DFT results

- Al<sub>2</sub>InP<sub>3</sub> (Imm2, no. 44): r2SCAN+rVV10 calculated density 3.30 g/cc, E<sub>compound</sub> − E<sub>competing</sub> phases 4 meV atom⁻¹, cohesive energy per atom 4.06 eV atom⁻¹
- Ac<sub>2</sub>MgO<sub>6</sub>Th (P2<sub>1</sub>/c, no. 14): r²SCAN calculated density 8.58 g/cc, E<sub>compound</sub> − E<sub>competing</sub> phases 135 meV atom⁻¹, cohesive energy per atom 6.69 eV atom⁻¹
- GaGe3Si6 (I-4m2), no spin: r²SCAN calculated density 3.58 g/cc, cohesive energy per atom 4.21 eV atom⁻¹, electronic DOS g(E<sub>F</sub>) 0.11 per eV per atom
- monoclinic Cs2TeSeS (P2_1): r2SCAN+rVV10 calculated density 4.52 g/cc, E<sub>compound</sub> − E<sub>competing</sub> phases 3 meV atom⁻¹, cohesive energy per atom 3.01 eV atom⁻¹